ordered PdGe<sub>0.5</sub>Si<sub>0.5</sub> in #11, substitutional zinc on the silicon site (ZnSi), 25% Zn doping | PBEsol | DOS within ~0.4 eV of E<sub>F</sub> 0.246 states/eV per atom
NbW<sub>3</sub>SSe<sub>7</sub> in #156 | LDA (remark: doubtful) | DOS within ~0.4 eV of E<sub>F</sub> 0.222 states/eV per atom
dipalladium silicide in #139, neutral silicon self-interstitial (Si<sub>i</sub>), +1.5% biaxial strain in the (001) plane, 24-atom supercell | LAK | DOS within ~0.4 eV of E<sub>F</sub> 0.433 states/eV per atom
Si3CGe2 in P3m1, P substituting for Ge (site 1 of 2), 1 in 8 | GFN1-xTB (tight binding) | DOS within ~0.4 eV of E<sub>F</sub> 0.159 states/eV per atom
L12 VPt<sub>3</sub>, neutral vanadium vacancy (Vac<sub>V</sub>), 32-site supercell | r2SCAN | DOS within ~0.4 eV of E<sub>F</sub> 0.936 states/eV per atom | spin polarisation of the electronic states near the Fermi level 48.84 % | net spin magnetic moment per cell 8.227 μ_B | highest spin magnetic moment among all atomic sites 1.779 μ_B
palladium, neutral nitrogen interstitial (N<sub>i</sub>), 27-site supercell | revPBE (remark: doubtful) | DOS within ~0.4 eV of E<sub>F</sub> 1.343 states/eV per atom
IrS2 in Pa-3, Nb substituting for Ir, 1 in 8 | PBEsol (remark: doubtful) | DOS within ~0.4 eV of E<sub>F</sub> 0.342 states/eV per atom
Fe3InC in Pm-3m | PBEsol | DOS within ~0.4 eV of E<sub>F</sub> 1.018 states/eV per atom | spin polarisation of the electronic states near the Fermi level -39.01 % | highest spin magnetic moment among all atomic sites 1.151 μ_B